{"compound": "In6GaP7", "space_group": "Imm2", "method": "DFT (PBEsol)", "theoretical widest gap near the Fermi level [eV]": 0.641, "theoretical gap between filled and empty levels [eV]": 0.641}
{"compound": "Na4GaI5 (110)", "space_group": "C2/m", "system": "8.6 Å thick", "method": "HISS", "ionization energy [eV]": 6.16}
{"compound": "Ba2GaSn6 (110)", "space_group": "Fm-3m", "system": "14.4 Å thick", "method": "optB88-vdW", "density of states within about 0.2 eV of the Fermi level [states/eV per atom]": 0.413}
{"compound": "ordered Sr0.5Ca1.5IrAuIn4", "space_group": "Cm", "method": "DFT (PBEsol)", "energy of formation [eV/atom]": -0.51}
{"compound": "AgCN4H4", "space_group": "P-1", "method": "B3PW91", "theoretical widest gap near the Fermi level [eV]": 4.396, "theoretical gap between filled and empty levels [eV]": 4.396}
{"compound": "AgAlSiTe2Se2", "space_group": "C2", "method": "DFT (r2SCAN)", "elastic Debye temperature [K]": 213.1}
{"compound": "Ta3W2Mo3P8", "space_group": "Pm", "system": "neutral W_Ta (site 2 of 3), 32-site supercell", "method": "DFT (r2SCAN)", "mean outward shift of the defect site's first shell of neighbours [Å]": -0.026, "largest shift of a host atom [Å]": 0.028}
{"compound": "Ag3AsSe4", "space_group": "P-43m", "system": "neutral Ag_As, 32-site supercell", "method": "DFT (r2SCAN)", "mean outward shift of the defect site's first shell of neighbours [Å]": 0.180, "largest shift of a host atom [Å]": 0.180}
{"compound": "W4Ge3Si5", "space_group": "Amm2", "system": "Al substituting for Si (next to 3 Ge, 2 Si and 5 W), 20% Al", "method": "MS-B86bl", "density of states within about 0.4 eV of the Fermi level [states/eV per atom]": 0.249}
{"compound": "IrCu3", "space_group": "P63/mmc", "system": "neutral Ir vacancy, 24-atom cell", "method": "DFT (r2SCAN)", "mean outward shift of the defect site's first shell of neighbours [Å]": -0.034, "largest shift of a host atom [Å]": 0.049}
{"compound": "cubic BaSi2", "system": "Sr_Ba, 1 of 16 replaced", "method": "DFT (r2SCAN)", "substitution energy [eV]": 0.06}
{"compound": "CaBi2O4", "space_group": "C2/m", "system": "Sb_Bi, 1 of 8 replaced", "method": "vdW-DF2", "theoretical widest gap near the Fermi level [eV]": 1.583, "theoretical gap between filled and empty levels [eV]": 1.583}
{"compound": "Li3AgHg2Si2Se8", "space_group": "P1", "method": "PET-MAD-S 1.6 (machine-learned potential)", "energy of formation [eV/atom]": -0.72}
{"compound": "Zr3Cr2N5", "space_group": "C2/m", "method": "DFT (PBEsol)", "shortest distance between two atoms [Å]": 2.071}
{"compound": "Co3PdNi", "space_group": "Cmcm", "system": "(001) surface, 8.1 Å film", "method": "DFT (r2SCAN)", "surface energy [J/m2]": 1.93}
{"compound": "Ti2GaC MAX phase", "system": "Co_Ga, 1 of 8 replaced", "method": "hybrid DFT (HSE06)", "density of states within about 0.4 eV of the Fermi level [states/eV per atom]": 0.321, "spin polarisation near the Fermi level [%]": 3.69, "net spin moment of the cell [μB]": 2.634, "largest spin moment on one atom [μB]": 2.480}